DFT results

## GaAl7N8 (Cm, monoclinic), substitutional Sn impurity at the Ga site, ordered alloy
DD-RSH-CAM results
distance from the Sn atom to its nearest neighbour, N (charge -1): 2.12 Å
displacement of the Sn atom from the lattice site (charge -1): 0.06 Å